First-principles data

Hf0.5Zr0.5O2 in the polar orthorhombic (Pca2₁) phase with anion-site C (3.12%) and compensating vacancies on 3.12% of the O sites, stress-free, one quasi-random Hf16Zr16C2O60 cell, lowest unconstrained path found for polarization reversal in 32 formula units / r2SCAN+rVV10 / volume per cation site (at the transition state): 33.84 Å³ / calculated band gap (at the transition state): 2.7 eV
ZrO2:Al (12.5 cat%) in the monoclinic P21/c phase with compensating V_O on 3.12% of sites, clamped to the polar phase's (001) plane at +2% biaxial strain, in its own lowest orientation, one quasi-random Zr28Al4O62 cell / r2SCAN+rVV10 / volume per cation site: 34.52 Å³ / mean in-plane stress (positive if tensile): 1.4 GPa
Sr-Ge co-doped wurtzite GaN with 8.33% Sr and 8.33% Ge on the cation sites, stress-free, one quasi-random Ga40Sr4Ge4N48 cell, lowest unconstrained path found for polarization reversal in 48 formula units / r2SCAN+rVV10 / volume per cation site (at the transition state): 24.33 Å³ / c/a ratio (at the transition state): 1.642 / calculated band gap (at the transition state): 1.4 eV
antipolar Pbca phase of ZrO2 with La and Mo substituted on 6.25% and 3.12% of the cation sites, respectively, stress-free, one quasi-random Zr29La2MoO64 cell / r2SCAN+rVV10 / volume per cation site: 34.27 Å³
La,V-codoped polar orthorhombic HfO2 (Pca2₁) with 9.38% La and 9.38% V on the cation sites, stress-free, one quasi-random Hf26La3V3O64 cell, uniform polarization reversal with the polar and spacer layers swapping roles / r2SCAN+rVV10 (remark: the polar phase is strongly distorted) / volume per cation site (at the transition state): 35.63 Å³ / calculated band gap (at the transition state): 2.5 eV
o-ZrO2 (Pca2₁, polar) with 1.56% of O sites vacant and uncompensated, clamped to the polar phase's (111) plane at 0% biaxial strain, in its own lowest orientation, Zr32O63 cell / r2SCAN+rVV10 / volume per cation site: 33.83 Å³ / mean in-plane stress (positive if tensile): 0.0 GPa
polar o-ZrO2 co-doped with cation-site V (12.5%) and anion-site N (6.25%), stress-free, one quasi-random Zr28V4O60N4 cell, lowest unconstrained path found for polarization reversal in 32 formula units / r2SCAN+rVV10 (remark: the polar phase is strongly distorted; a more distorted form of the stress-free polar phase is lower) / volume per cation site (at the transition state): 33.90 Å³ / calculated band gap (at the transition state): 2.1 eV
polar orthorhombic (Pca21) Hf0.5Zr0.5O2 with uncompensated vacancies on 1.56% of the O sites, (111) film at -2% biaxial strain, one quasi-random Hf16Zr16O63 cell, lowest unconstrained path found for polarization reversal in 32 formula units / r2SCAN+rVV10 / volume per cation site (at the transition state): 32.83 Å³ / calculated band gap (at the transition state): 1.9 eV